Crystal, Space group, System, Theory, Remark, Result
4H-silicon carbide, P63mc, "As_Si-Cl_C associate, 4H polytype, charge +1, spin 1/2, on the hexagonal site of C and the hexagonal site of Si, about Cs symmetry, nucleus: Cl with 3 Si at 2.20 to 2.45 Å, part of the defect, 2.45 Å from the atom with the most spin", r2SCAN on HSE06 geometries, -, ³⁵Cl nuclear quadrupole coupling constant e²qQ/h 22.9 MHz; net unpaired spin inside the atomic Voronoi polyhedron 0.021 electrons
amorphous indium gallium zinc oxide with an atomic ratio of In:Ga:Zn = 2:1:2, -, "O atom (bonded to 1 In, 1 Ga and 1 Zn; 3.73 Å from the defect) at an O vacancy holding one H (charge -1; as H on metal; the missing O was bonded to 2 In and 2 Zn; nearest metals In at 2.0 Å, Zn at 2.0 Å, In at 2.1 Å, Zn at 2.3 Å and Ga at 3.4 Å)", HSE06 on r2SCAN geometries, "such values missed their lab check; a learned potential made the glass; it may ionize in a larger cell; metals trap two of the electrons, and in HSE06 such forms are almost never as stable as charge +1", oxygen-17 quadrupolar coupling C_Q 3.90 MHz
oxygen vacancy (V_O) in the vicinity of the GeO2/Ge(111) interface, -, "1.4 Å from interface 1 in a-GeO2, coordinated by 2 Ge", TASK, one site in one model; shallow levels aren't counted, most stable charge state over the full Ge bandgap 0.00 e
aqueous Si–N hydrolysis of the SiF3-NHSiH3 cluster model of SiN_x with water as the attacking species, -, "4 additional explicit water molecules, pure water, associative mechanism", DLPNO-CCSD(T)/CBS//B3LYP-D4 plus ωB97M-V/SMD solvation, "this method missed its lab check; rough, as its top isn't a saddle; ωB97M-V's Si-N barriers are far below those from measured etch rates", largest free energy barrier at 25 °C measured from the reactants or any preceding minimum 30.5 kJ/mol; log10 of the per-bond transition state theory rate in s⁻¹ at 25 °C in pure H2O 7.5
Ti-doped Σ9 (114)[1-10] symmetric tilt grain boundary of fcc Rh, -, 1 solute atom per 1.23 nm², r2SCAN, only its sign was checked against measurements; the host has moments that may be an artifact; the fracture surfaces are metastable, "Rice-Wang strengthening energy per solute atom (positive = strengthening, negative = embrittling), solute in its most stable site on either fracture surface -0.27 eV; ΔW_sep (solute at its lowest-energy fracture-surface site) -0.04 J/m²"
ZnInGaO4 (indium gallium zinc oxide), R3m, "Sn_In defect, ordered model, q = +1, n_def = 1×10²⁰ cm⁻³, T = 300 K, BTE-RTA without phonon-carrier scattering", r2SCAN + T-matrix and Boltzmann transport, "this method missed its lab check on dopants that give free carriers; the defect's scattering is probably a little low; the real, disordered material conducts heat much less well", phonon mean free path (MFP) at which cumulative κ reaches 50% of the total 160 nm
H adatom on the Ir(211) surface with an initial F areal density of 12.8 nm⁻², -, simulation cell of 1.09 nm² in the surface plane, RPBE//rev-vdW-DF2, the same calculation in rev-vdW-DF2 missed its lab check on clean surfaces, formation energy referenced to gas-phase H2 -0.08 eV; ΔE_ads relative to the clean surface (positive = weaker adsorption) 0.57 eV
aqueous Si-H bond oxidation of SiH3-H by H2O2 (with HCl), -, "one-step oxidation mechanism, with 3 additional explicit waters, etchant as a preformed complex at 1 M", ωB97M-V/C-PCM//B3LYP-D4, this method missed its lab check; another saddle is lower in this method, largest free energy barrier at 25 °C measured from the reactants or any preceding minimum 151.6 kJ/mol; log10(k_Eyring/s⁻¹) per bond at 25 °C with 1 mol/L pre-associated etchant -13.8
α-aluminium oxide, R-3c, "C_Al-F_O associate, charge +3, spin 1/2, about C1 symmetry, nucleus: O with 3 Al at 1.88 to 2.00 Å, with the most spin", HSE06, -, ¹⁷O Fermi contact term -52.5 MHz; anisotropic ¹⁷O hyperfine coupling constant b (A∥ = a + 2b) -118 MHz; oxygen-17 quadrupole coupling constant (QCC) -12.0 MHz; electric field gradient asymmetry parameter 0.22; net unpaired spin inside the atomic Voronoi polyhedron 0.757 electrons; N_s↑ − N_s↓ in the atom's PAW sphere 0.012 electrons
(101)-oriented α-cristobalite SiO2 with a single-silanol surface concentration of 4.9 × 10¹⁴ cm⁻², -, "intact adsorbed W(NtBu)2(NMe2)2, surface concentration Γ = 0.61 nm⁻²", r2SCAN on r2SCAN+rVV10 geometries, -, adsorbate-induced vacuum level shift relative to the adsorbate-free surface -0.86 eV
bare β-Ga2O3(010), -, "surface Ga atom (bonded to 3 O, and to Cl of the adsorbate; 0.2 Å below the adsorbate-free surface's top heavy atom) beside reacted HCl (split into Cl (on Ga) and H (on O)), coverage 0.73 per nm²", r2SCAN ΔSCF on r2SCAN+rVV10 geometries, "its lab check passed, but had no case like this; the surface is metastable, as it has a lower form; its calibration, in a metal, may not carry over; other products may be lower", "Ga 2p3/2 BE (vs. E_vac of the adsorbate-free surface, one-point calibration to experiment) 1123.11 eV"
wurtzite beryllia, -, "B_Be-F_O associate, q = 0", r2SCAN, -, "Bader charge on a single O atom at 1.5 Å from the defect centre -1.67 e; Bader charge on a single O atom at 1.8 Å from the defect centre -1.69 e; Bader charge on a single O atom at 1.9 Å from the defect centre -1.69 e; Bader charge on a single Be atom at 2.3 Å from the defect centre 1.73 e; Be Bader charge (mean of 2 atoms, 2.4 Å from defect centre) 1.73 e; Be Bader charge (mean of 4 atoms, 3.1 Å from defect centre) 1.71 e"
reaction TiCpCl3* + SiI3* → TiCpCl2* + SiClI3* on Si/Ti-terminated C54-TiSi2(131) (axes a < b < c), -, -, harmonic transition-state theory on rev-vdW-DF2, "this method missed its lab check on barriers; only an estimate, as no saddle converged; a reactant or product has no intact minimum", "log10(k_f/s⁻¹) at 200 °C, per site at unit coverages -5.5; log10(k_f/s⁻¹) at 300 °C, per site at unit coverages -2.4; log10(k_f/s⁻¹) at 400 °C, per site at unit coverages -0.2"
HfSiO4 (hafnium orthosilicate), I41/amd, "N_O defect, μ_tot(q = +2) = 1 μB, μ_tot(q = +1) = 0 μB, q = +2 in a metastable atomic configuration", HISS + one-dimensional multiphonon theory with HSE06 coupling, "one charge is never the lowest (negative U); the same atoms are lower as another defect; the spin is unsure; such values missed their lab check badly, and real capture can be far faster", "direct multiphonon-emission cross section for valence-band hole capture at 300 K, q = +1 3e-18 cm²"
Al(N(CH3)2)F2* → Al(N(CH3)2)F* + F* on the Al/Ru-terminated RuAl(110) surface, -, -, r2SCAN+rVV10//rev-vdW-DF2, this method puts whole depositions too far uphill; the slab's lower magnetic state isn't used, ΔE of reaction with adsorbates at infinite separation 0.71 eV
a single Co adatom on Mo(110) with Pb in a quarter of its top layer, -, -, r2SCAN+rVV10, "the adatom is metastable, as it's lower once it enters or rearranges the surface; the added element's arrangement is assumed", "distance to the closest Mo atom at the energetically most favorable site 2.48 Å; adatom height at the lowest-energy site, relative to the outermost atom of the clean surface 0.96 Å; Bader charge at the lowest-energy site -0.19 e; adatom local spin magnetic moment, magnitude, by Hirshfeld analysis at the energetically most favourable site 1.94 μ_B"